Calculated properties

S at the Te position (12-fold site) in keithconnite (Pd<sub>20</sub>Te<sub>7</sub>) (1/14 substitution) was studied in HSE, where its electronic density of states near the Fermi level (within about 0.4 eV) equals 0.331 states/eV per atom.